Calculated properties

Task: estimate the TASK result for a vacant Si site near the interface between a SiO2 overlayer and Si0.75Ge0.25(110) constrained to the in-plane lattice of Si (4.7 angstroms inside the Si0.75Ge0.25 from interface 1, at a site with 1 Ge and 3 Si bonds) (remark: one site in one model; the same calculation in HSE06 missed its lab check).
Answer: (0/-1) charge transition level above the VBM of Si0.75Ge0.25 0.48 eV and (-1/-2) charge transition level above the VBM of Si0.75Ge0.25 0.74 eV